When orthorhombic beryllium metaphosphate (BeP2O6) (space group Fdd2) (gap: G0W0) is calculated with the Bethe-Salpeter equation (on r2SCAN's bands), the BSE binding energy of the lowest singlet exciton is 1.459 eV, the energy difference ΔE between the first non-dark singlet state and the lowest singlet state is 78 meV and the exciton singlet–triplet splitting is 307.2 meV. We ran the Bethe-Salpeter equation (on r2SCAN's bands) on Fr2NaLaCl6 (space group Fm-3m) and found that its BSE binding energy of the lowest singlet exciton is 1.992 eV, its energy offset ΔE of the lowest optically bright exciton from the lowest singlet state is 120 meV, its total oscillator strength density of the lowest-lying bright exciton is 0.46 per nm³, its f_osc (first bright exciton, optimal polarization) is 0.5 per nm³ and its exciton singlet–triplet splitting is 8.6 meV. We ran the Bethe-Salpeter equation (on r2SCAN's bands) on Cs2TlAlF6 (space group Fm-3m) (gap: G0W0) and found that its BSE binding energy of the lowest singlet exciton is 1.764 eV, its energy offset ΔE of the lowest optically bright exciton from the lowest singlet state is 0.000 meV, its total oscillator strength density of the lowest-lying bright exciton is 10.80 per nm³, its f_osc (first bright exciton, optimal polarization) is 10.8 per nm³ and its exciton singlet–triplet splitting is 1466.5 meV. We ran the Bethe-Salpeter equation (on r2SCAN's bands) on LiAs5O12 (space group P21/m) and found that its BSE binding energy of the lowest singlet exciton is 0.536 eV and its exciton singlet–triplet splitting is 519.4 meV. We ran the Bethe-Salpeter equation (on r2SCAN's bands) on tetragonal Cl5CsLi4 (space group P-4m2) (gap: HSE06) and found that its BSE binding energy of the lowest singlet exciton is 1.139 eV, its energy offset ΔE of the lowest optically bright exciton from the lowest singlet state is 197 meV and its exciton singlet–triplet splitting is 69.3 meV. When orthorhombic BeC2CaO6 (space group C2221) is calculated with the Bethe-Salpeter equation (on r2SCAN's bands), the BSE binding energy of the lowest singlet exciton is 3.073 eV, the energy offset ΔE of the lowest optically bright exciton from the lowest singlet state is 1596 meV and the exciton singlet–triplet splitting is 284.5 meV. We ran the Bethe-Salpeter equation (on r2SCAN's bands) on hexagonal lithium orthovanadate (Li3VO4) (space group P63mc) (gap: HSE06) and found that its BSE binding energy of the lowest singlet exciton is 2.865 eV, its energy offset ΔE of the lowest optically bright exciton from the lowest singlet state is 308 meV, its total oscillator strength density of the lowest-lying bright exciton is 0.58 per nm³, its f_osc (first bright exciton, optimal polarization) is 0.9 per nm³ and its exciton singlet–triplet splitting is 381.8 meV. When triclinic I10PtY6 (space group P-1) (gap: HSE06) is calculated with the Bethe-Salpeter equation (on r2SCAN's bands), the BSE binding energy of the lowest singlet exciton is 0.359 eV, the energy offset ΔE of the lowest optically bright exciton from the lowest singlet state is 179 meV and the energy difference ΔE between the first non-dark singlet state and the lowest singlet state is 0.000 meV. We ran the Bethe-Salpeter equation (on r2SCAN's bands) on cubic F6InK2Li (space group Fm-3m) and found that its BSE binding energy of the lowest singlet exciton is 2.169 eV, its energy offset ΔE of the lowest optically bright exciton from the lowest singlet state is 434 meV, its total oscillator strength density of the lowest-lying bright exciton is 6.05 per nm³, its f_osc (first bright exciton, optimal polarization) is 6.1 per nm³ and its exciton singlet–triplet splitting is 471.8 meV. We ran the Bethe-Salpeter equation (on r2SCAN's bands) on tetragonal AlSbTe (space group I-4m2) and found that its BSE binding energy of the lowest singlet exciton is 0.527 eV, its energy difference ΔE between the first non-dark singlet state and the lowest singlet state is 0.000 meV and its exciton singlet–triplet splitting is 291.9 meV. We ran the Bethe-Salpeter equation (on r2SCAN's bands) on cubic barium chloride and found that its BSE binding energy of the lowest singlet exciton is 1.084 eV, its energy offset ΔE of the lowest optically bright exciton from the lowest singlet state is 452 meV, its total oscillator strength density of the lowest-lying bright exciton is 20.19 per nm³, its f_osc (first bright exciton, optimal polarization) is 20.2 per nm³ and its exciton singlet–triplet splitting is 175.9 meV. We ran the Bethe-Salpeter equation (on r2SCAN's bands) on LuO(SH) (space group P4/nmm) (gap: HSE06) and found that its BSE binding energy of the lowest singlet exciton is 0.338 eV and its energy difference ΔE between the first non-dark singlet state and the lowest singlet state is 189 meV. We ran the Bethe-Salpeter equation (on r2SCAN's bands) on monoclinic magnesium pyrosulfate (MgS2O7) (space group C2) and found that its BSE binding energy of the lowest singlet exciton is 2.010 eV, its energy offset ΔE of the lowest optically bright exciton from the lowest singlet state is 879 meV, its energy difference ΔE between the first non-dark singlet state and the lowest singlet state is 424 meV, its total oscillator strength density of the lowest-lying bright exciton is 0.18 per nm³, its f_osc (first bright exciton, optimal polarization) is 0.6 per nm³ and its exciton singlet–triplet splitting is 370.4 meV. When tetragonal O4RbScSi (space group I-4) is calculated with the Bethe-Salpeter equation (on r2SCAN's bands), the BSE binding energy of the lowest singlet exciton is 0.940 eV, the energy offset ΔE of the lowest optically bright exciton from the lowest singlet state is 302 meV, the total oscillator strength density of the lowest-lying bright exciton is 1.58 per nm³, the f_osc (first bright exciton, optimal polarization) is 2.4 per nm³ and the exciton singlet–triplet splitting is 105.4 meV. We ran the Bethe-Salpeter equation (on r2SCAN's bands) on orthorhombic MgPS4Tl (space group I222) (gap: HSE06) and found that its BSE binding energy of the lowest singlet exciton is 0.724 eV, its energy offset ΔE of the lowest optically bright exciton from the lowest singlet state is 422 meV, its total oscillator strength density of the lowest-lying bright exciton is 0.49 per nm³, its f_osc (first bright exciton, optimal polarization) is 1.5 per nm³ and its exciton singlet–triplet splitting is 285.5 meV. When Cs2P4S11 (space group C2) (gap: HSE06) is calculated with the Bethe-Salpeter equation (on r2SCAN's bands), the BSE binding energy of the lowest singlet exciton is 0.823 eV and the exciton singlet–triplet splitting is 206.3 meV.